Computed values

crystal & space group & case & method & remark & result \\
\hline
Sc2NiPtPd2ZnCd & I212121 & - & GGA-PBEsol & - & formation energy per atom -0.69 eV/atom \\
Bi$_2$RhY & P4/nmm & (100) surface, 4.5 Å thick film & r²SCAN & - & electronic DOS in a window of about ±0.2 eV centered on the Fermi energy 0.274 states/eV per atom \\
Co$_7$Ge$_6$Zr$_4$ & Im$\bar{3}$m & Sb-for-Ge substitution (Sb$_{\mathrm{Ge}}$), 1 in every 12 substituted & GGA-PBEsol & - & ΔE$_{sub}$ 0.94 eV \\
CN$_4$V$_2$W$_3$ & P3m1 & neutral vacancy on the N sublattice (v$_{\mathrm{N}}$) (site 3 of 4), 40-site supercell, all Δμ = 0 relative to the elemental phases & GGA-PBEsol & - & defect formation energy 0.59 eV \\
Ge$_3$Si & P3 & neutral vacancy on the Si sublattice (V$_{\mathrm{Si}}$) (site 2 of 3), 72-atom cell, Ge-rich growth conditions & HSE & doubtful: it includes the strain energy of another functional's geometry & defect formation energy 3.15 eV \\
YbH2O2Cl & P21/m & (010) surface, 3.5 Å film & HSE & - & VBM depth below vacuum 7.25 eV \\
Co$_6$Ti$_7$ & R$\bar{3}$m & - & MACE-MPA-0 (machine-learned potential) & - & B$_0$ 149 GPa \\
Pt2CuIn4 & R-3m & (11-20) surface, 6.4 Å film & GGA-PBEsol & - & γ$_{surf}$ 0.99 J/m2 \\
Nb2MoSe2Te4 & P3m1 & Cl substituting for Se (site 1 of 2), 1 in 8 & rev-vdW-DF2 & doubtful: it includes the strain energy of another functional's geometry & ΔE$_{sub}$ 0.37 eV \\
AgBa$_2$Sr & Pnma & (100) surface, 8.5 Å thick film & vdW-DF-cx & doubtful: it includes the strain energy of another functional's geometry & γ$_{surf}$ 0.73 J/m2 \\
O$_6$SrTa$_2$ & C2/m & (010) surface, 7.7 Å thick film & HSE & - & CBM depth below vacuum 2.08 eV \\
Ge$_3$La$_3$Sc$_2$ & P6$_3$/mcm & neutral N interstitial (N$_{\mathrm{i}}$), 32-atom supercell & HISS & - & electronic DOS in a window of about ±0.4 eV centered on the Fermi energy 0.636 states/eV per atom \\
CoCu$_6$Ni$_3$Pt$_2$ & Cm & - & r²SCAN & - & formation energy per atom -0.01 eV/atom \\
Al$_2$Ge$_2$O$_8$Sr & P$\bar{3}$ & - & MACE-MPA-0 (machine-learned potential) & - & G$_{VRH}$ 34.25 GPa; Hill Young's modulus E$_H$ 89.95 GPa; elastic stiffness constant C$_{11}$ 145.4 GPa; elastic stiffness constant C$_{12}$ 68.93 GPa; elastic stiffness constant C$_{13}$ 45.24 GPa; elastic stiffness constant C$_{33}$ 120.8 GPa \\
C$_2$CsKN$_{10}$O$_4$ & P1 & - & DD-RSH-CAM & - & theoretical energy band gap 6.76 eV \\
stannite CdCu$_2$S$_4$Sn & I$\bar{4}$2m & Si-for-Cu substitution (Si$_{\mathrm{Cu}}$), 1 in every 8 substituted & r²SCAN & - & ΔE$_{sub}$ 2.07 eV \\